First-principles data

## monoclinic AsPS₆Ta₂ (Cm, monoclinic)
PBE+D3(BJ) results
D_calc: 5.539 g/cc
average nearest-neighbour interatomic distance: 2.243 Å
a-axis lattice constant: 5.801 Å
lattice constant b: 11.21 Å
lattice parameter c: 6.405 Å
β (conventional cell): 108.2 °

## orthorhombic Nb₃O₈Ti (C222, orthorhombic)
PBEsol results
a-axis lattice constant: 5.618 Å
lattice constant b: 8.779 Å
lattice parameter c: 5.621 Å
D_calc: 5.446 g/cc
average nearest-neighbour interatomic distance: 1.981 Å

## SrCaO2 (R-3m)
MACE-MPA-0 (machine-learned potential) results
G_VRH: 61.92 GPa
VRH Young's modulus: 151.9 GPa
elastic tensor component C11: 172.9 GPa
elastic tensor component C12: 52.98 GPa
elastic tensor component C13: 49.69 GPa
elastic tensor component C33: 181.4 GPa

## orthorhombic HfSe₈Sn₃ (Cmmm, orthorhombic), under an applied pressure of 1 GPa
PBE results
volume: 26.5 Å^3/atom